Simulation summary

Calculations on the gas-phase dissociative ionization e⁻ + HfCl4(NMe3) → HfCl4⁺ + NMe3 + 2 e⁻ with PBE0-D3(BJ)//ωB97X-D3(BJ) (remark: not checked against measurements) yield a thermodynamic threshold energy at 0 K of 12.25 eV.
Calculations on the gas-phase ion-pair formation e⁻ + i-C3F7CN → (CF3)2CCN⁺ + F⁻ + e⁻ (parent molecule: heptafluoroisobutyronitrile) with r2SCAN-D4//ωB97X-D3(BJ) (remark: not checked against measurements) yield a thermodynamic threshold energy at 0 K of 11.54 eV.
With PBE0-D3(BJ)//ωB97X-D3(BJ), we obtain for the PF₃⁺ + Ir(PF₃)₂ + 2e⁻ fragmentation channel of gas-phase Ir(PF₃)₃ under electron impact (remark: not checked against measurements) a thermodynamic threshold energy at 0 K of 13.18 eV.
Calculations on the gas-phase dissociative electron attachment e⁻ + Co(allyl)(CO) → Co(CO)⁻ + allyl with CCSD(T)//ωB97X-D3(BJ) (remark: not checked against measurements) yield a thermodynamic threshold energy at 0 K of 1.89 eV.
Calculations on the gas-phase dissociative electron attachment e⁻ + TaO2F → TaO2 + F⁻ with ωB97M-V//ωB97X-D3(BJ) (remark: not checked against measurements) yield a thermodynamic threshold energy at 0 K of 2.72 eV.
With CCSD(T)//ωB97X-D3(BJ), we obtain for the gas-phase dissociative electron attachment e⁻ + SbH2Cl → SbHCl + H⁻ (remark: not checked against measurements) a thermodynamic threshold energy at 0 K of 1.97 eV.
With ωB97M-V//ωB97X-D3(BJ), we obtain for the gas-phase dissociative electron attachment e⁻ + Ir(hfac)(CO) → Ir(hfac)⁻ + CO (hfac: hexafluoroacetylacetonato) (remark: not checked against measurements; spin-contaminated) a thermodynamic threshold energy at 0 K of 1.05 eV.
With B2GP-PLYP-D3(BJ)//ωB97X-D3(BJ), we obtain for the gas-phase dissociative ionization e⁻ + Si(OMe)3(OtBu) → Si(OMe)3⁺ + OtBu + 2 e⁻ (remark: not checked against measurements) a thermodynamic threshold energy at 0 K of 11.42 eV.
Calculations on the NCO⁺ + AlCl + 2e⁻ fragmentation channel of gas-phase AlCl(NCO) under electron impact with ωB97M-V//ωB97X-D3(BJ) (remark: not checked against measurements) yield a thermodynamic threshold energy at 0 K of 14.62 eV.
With CCSD(T)//ωB97X-D3(BJ), we obtain for the gas-phase ion-pair formation e⁻ + SiH3(OPh) → SiH2(OPh)⁺ + H⁻ + e⁻ (remark: not checked against measurements) a thermodynamic threshold energy at 0 K of 10.25 eV.
Calculations on the electron-induced dipolar dissociation of gaseous Pt(OH)₂ into Pt(OH)⁺ and OH⁻ with ωB97M-V//ωB97X-D3(BJ) (remark: not checked against measurements; a ground state's spin is unsure) yield a thermodynamic threshold energy at 0 K of 10.86 eV.
With PBE0-D3(BJ)//ωB97X-D3(BJ), we obtain for the gas-phase dissociative electron attachment e⁻ + Zr(NH2)(NMe2)2 → Zr(NMe2)2 + NH2⁻ (remark: not checked against measurements; a ground state's spin is unsure) a thermodynamic threshold energy at 0 K of 3.84 eV.
With B2GP-PLYP-D3(BJ)//ωB97X-D3(BJ), we obtain for Zn(O₂CH)(g) + e⁻ → Zn(g) + O₂CH⁻(g) (remark: not checked against measurements) a thermodynamic threshold energy at 0 K of -1.31 eV.
Calculations on the gas-phase dissociative electron attachment e⁻ + GaCl2(OPh) → GaCl(OPh)⁻ + Cl with r2SCAN-D4//ωB97X-D3(BJ) (remark: not checked against measurements) yield a thermodynamic threshold energy at 0 K of 1.11 eV.
With r2SCAN-D4//ωB97X-D3(BJ), we obtain for the gas-phase dissociative electron attachment e⁻ + Ta(NtBu)Br2 → Ta(NtBu)Br + Br⁻ (remark: not checked against measurements; a ground state's spin is unsure) a thermodynamic threshold energy at 0 K of 1.46 eV.
Calculations on the gas-phase DI channel e⁻ + TiCl₃(NH₃) → 2e⁻ + TiCl₂(NH₃)⁺ + Cl with B2GP-PLYP-D3(BJ)//ωB97X-D3(BJ) (remark: not checked against measurements) yield a thermodynamic threshold energy at 0 K of 11.27 eV.
With CCSD(T)//ωB97X-D3(BJ), we obtain for the gas-phase dissociative electron attachment e⁻ + SiMe2Cl → SiMe2 + Cl⁻ (remark: not checked against measurements) a thermodynamic threshold energy at 0 K of 0.20 eV.
With ωB97M-V//ωB97X-D3(BJ), we obtain for the gas-phase dissociative ionization e⁻ + CFCl → CF + Cl⁺ + 2 e⁻ a thermodynamic threshold energy at 0 K of 16.45 eV.
Calculations on the gas-phase dissociative electron attachment e⁻ + TaEtCl4 → TaCl4 + C2H5⁻ with PBE0-D3(BJ)//ωB97X-D3(BJ) (remark: not checked against measurements) yield a thermodynamic threshold energy at 0 K of 2.56 eV.
Calculations on dissociative ionization of gaseous LaH by electron impact to give La + H⁺ + 2 e⁻ with r2SCAN-D4//ωB97X-D3(BJ) (remark: not checked against measurements; includes a large, rough spin-orbit shift; an atom's spin-orbit lowering may be too small) yield a thermodynamic threshold energy at 0 K of 16.24 eV.
With ωB97M-V//ωB97X-D3(BJ), we obtain for the gas-phase dissociative ionization e⁻ + c-C5F8 → C5F7⁺ (SMILES F[C]1C(F)=C(F)C(F)(F)C1(F)F) + F + 2 e⁻ (parent molecule: octafluorocyclopentene) a thermodynamic threshold energy at 0 K of 13.13 eV.
With PBE0-D3(BJ)//ωB97X-D3(BJ), we obtain for the gas-phase dissociative electron attachment e⁻ + Zn(OMe)2 → Zn(OMe)⁻ + OCH3 (remark: not checked against measurements) a thermodynamic threshold energy at 0 K of 1.70 eV.
Calculations on the gas-phase DI process e⁻ + Ru(CO)₃ → 2e⁻ + Ru(CO)₂⁺ + CO with ωB97M-V//ωB97X-D3(BJ) (remark: not checked against measurements; unsure, as CCSD(T) disagrees) yield a thermodynamic threshold energy at 0 K of 8.74 eV.
Calculations on the gas-phase dissociative electron attachment e⁻ + GeCl3(OSiMe3) → GeCl2(OSiMe3)⁻ + Cl with PBE0-D3(BJ)//ωB97X-D3(BJ) (remark: not checked against measurements) yield a thermodynamic threshold energy at 0 K of 0.36 eV.
With r2SCAN-D4//ωB97X-D3(BJ), we obtain for the dissociative attachment process e + CH₃F → H⁻ + CH₂F in the gas phase (remark: not checked against measurements) a thermodynamic threshold energy at 0 K of 3.38 eV.
Calculations on the gas-phase dissociative ionization e⁻ + BMe(NMe2)2 → BMe(NMe2)⁺ + NMe2 + 2 e⁻ with ωB97M-V//ωB97X-D3(BJ) (remark: not checked against measurements) yield a thermodynamic threshold energy at 0 K of 10.24 eV.
Calculations on dissociative electron ionization of gaseous Ir(allyl) to Ir⁺, an allyl radical and 2 electrons with ωB97M-V//ωB97X-D3(BJ) (remark: not checked against measurements; includes a large, rough spin-orbit shift; a ground state's spin is unsure) yield a thermodynamic threshold energy at 0 K of 11.77 eV.
Calculations on the SH⁺ + Ti(SH) + 2e⁻ fragmentation channel of gas-phase Ti(SH)₂ under electron impact with CCSD(T)//ωB97X-D3(BJ) (remark: not checked against measurements) yield a thermodynamic threshold energy at 0 K of 14.22 eV.
Calculations on dissociative electron capture by gaseous Fe(OH)₂ to form the Fe(OH)⁻ anion and neutral OH with ωB97M-V//ωB97X-D3(BJ) (remark: not checked against measurements) yield a thermodynamic threshold energy at 0 K of 3.36 eV.
Calculations on the dissociative attachment process e + BeCl₂ → Cl⁻ + BeCl in the gas phase with ωB97M-V//ωB97X-D3(BJ) (remark: not checked against measurements) yield a thermodynamic threshold energy at 0 K of 2.08 eV.
Calculations on the gas-phase ion-pair formation e⁻ + Ir(allyl)(CO)3 → Ir(CO)3⁻ + allyl⁺ + e⁻ with PBE0-D3(BJ)//ωB97X-D3(BJ) (remark: not checked against measurements) yield a thermodynamic threshold energy at 0 K of 8.39 eV.
Calculations on the gas-phase dissociative electron attachment e⁻ + As(O)H → AsO + H⁻ with r2SCAN-D4//ωB97X-D3(BJ) (remark: not checked against measurements) yield a thermodynamic threshold energy at 0 K of 1.76 eV.